crystal; symmetry; case; theory; remark; result
RbLuSe2; R-3m, No. 166; conduction electrons; r2SCAN+SOC; -; "S at carrier concentration 1e+18 cm⁻³ and T = 300 K -526 μV/K; S at carrier concentration 1e+19 cm⁻³ and T = 300 K -329 μV/K; S at carrier concentration 1e+20 cm⁻³ and T = 300 K -148 μV/K; S at carrier concentration 1e+21 cm⁻³ and T = 300 K -40 μV/K"
USb2O6; C2/m; electrons; r2SCAN+SOC; "The undoped crystal's own electrons and holes change the coefficient by 10 μV/K or more up to 10¹⁹ per cm³ at 900 K, and the second set's often at heavier doping and lower temperature too. Those values, of which some even have their sign reversed, hang on the gap, and on giving electrons and holes the same relaxation time. r2SCAN usually makes a gap too narrow. HSE06 gives these bands a gap of 2.43 eV; The electrons are so heavy that they may hop rather than move in bands, which the calculation assumes"; "S at carrier concentration 1e+18 cm⁻³ and T = 300 K -804 μV/K; S at carrier concentration 1e+19 cm⁻³ and T = 300 K -605 μV/K; S at carrier concentration 1e+20 cm⁻³ and T = 300 K -406 μV/K; S at carrier concentration 1e+21 cm⁻³ and T = 300 K -203 μV/K"
BaCa2Y6O12; P-6; electrons; HSE06+SOC; -; "S at carrier concentration 1e+18 cm⁻³ and T = 300 K -538 μV/K; S at carrier concentration 1e+19 cm⁻³ and T = 300 K -343 μV/K; S at carrier concentration 1e+20 cm⁻³ and T = 300 K -166 μV/K; S at carrier concentration 1e+21 cm⁻³ and T = 300 K -12 μV/K"
β-HfB2O5; -; mobile holes (h⁺); r2SCAN+SOC; -; "S at carrier concentration 1e+18 cm⁻³ and T = 300 K 731 μV/K; S at carrier concentration 1e+19 cm⁻³ and T = 300 K 533 μV/K; S at carrier concentration 1e+20 cm⁻³ and T = 300 K 338 μV/K; S at carrier concentration 1e+21 cm⁻³ and T = 300 K 161 μV/K"
AgBSe2; C2/c; electrons; r2SCAN+SOC; -; "S at carrier concentration 1e+18 cm⁻³ and T = 300 K -558 μV/K; S at carrier concentration 1e+19 cm⁻³ and T = 300 K -361 μV/K; S at carrier concentration 1e+20 cm⁻³ and T = 300 K -176 μV/K; S at carrier concentration 1e+21 cm⁻³ and T = 300 K -60 μV/K"
In5As3Se3; Pmm2; electrons; HSE06+SOC; -; "S at carrier concentration 1e+18 cm⁻³ and T = 300 K -193 μV/K; S at carrier concentration 1e+19 cm⁻³ and T = 300 K -63 μV/K"
ScAl2CON; R-3m, No. 166; conduction electrons; HSE06+SOC; -; "S at carrier concentration 1e+18 cm⁻³ and T = 300 K -561 μV/K; S at carrier concentration 1e+19 cm⁻³ and T = 300 K -363 μV/K; S at carrier concentration 1e+20 cm⁻³ and T = 300 K -169 μV/K; S at carrier concentration 1e+21 cm⁻³ and T = 300 K -27 μV/K"
α-BeH2; Ibam; holes; r2SCAN+SOC; -; "S at carrier concentration 1e+18 cm⁻³ and T = 300 K 661 μV/K; S at carrier concentration 1e+19 cm⁻³ and T = 300 K 464 μV/K; S at carrier concentration 1e+20 cm⁻³ and T = 300 K 275 μV/K; S at carrier concentration 1e+21 cm⁻³ and T = 300 K 111 μV/K"
Bi4GeSe7; P-3m1, No. 164; mobile holes (h⁺); HSE06+SOC; -; "S at carrier concentration 1e+18 cm⁻³ and T = 300 K 306 μV/K; S at carrier concentration 1e+19 cm⁻³ and T = 300 K 149 μV/K; S at carrier concentration 1e+20 cm⁻³ and T = 300 K 116 μV/K; S at carrier concentration 1e+21 cm⁻³ and T = 300 K 40 μV/K"
CaAl2C2; P-3m1, No. 164; mobile holes (h⁺); r2SCAN+SOC; The undoped crystal's own electrons and holes change the coefficient by 10 μV/K or more up to 10¹⁸ per cm³ at 900 K, and the second set's often at heavier doping and lower temperature too. Those values hang on the gap, and on giving electrons and holes the same relaxation time. r2SCAN usually makes a gap too narrow. HSE06 gives these bands a gap of 1.59 eV; "S at carrier concentration 1e+18 cm⁻³ and T = 300 K 568 μV/K; S at carrier concentration 1e+19 cm⁻³ and T = 300 K 372 μV/K; S at carrier concentration 1e+20 cm⁻³ and T = 300 K 192 μV/K; S at carrier concentration 1e+21 cm⁻³ and T = 300 K 78 μV/K"
K2TiHF7; P2_1/m, No. 11; conduction electrons; HSE06+SOC; The electrons are so heavy that they may hop rather than move in bands, which the calculation assumes; "S at carrier concentration 1e+18 cm⁻³ and T = 300 K -902 μV/K; S at carrier concentration 1e+19 cm⁻³ and T = 300 K -704 μV/K; S at carrier concentration 1e+20 cm⁻³ and T = 300 K -506 μV/K; S at carrier concentration 1e+21 cm⁻³ and T = 300 K -307 μV/K"
NaBaBO3; C2/m, No. 12; conduction electrons; r2SCAN+SOC; -; "S at carrier concentration 1e+18 cm⁻³ and T = 300 K -430 μV/K; S at carrier concentration 1e+19 cm⁻³ and T = 300 K -238 μV/K; S at carrier concentration 1e+20 cm⁻³ and T = 300 K -83 μV/K; S at carrier concentration 1e+21 cm⁻³ and T = 300 K -19 μV/K"